Crystal; Space group; Theory; Remark; Result
Pu2Si3; #63; r2SCAN, for the best-conducting or the mean polarisation; above a zero of ε1 at 0.22 eV that is too damped to count; ħω_p of the lowest plasmon (most conductive polarisation or polarisation average) 15.51 eV
ErCaTe2; #166; r2SCAN with the coupling to phonons; -; γ (r2SCAN) 4.99 mJ/(mol K²)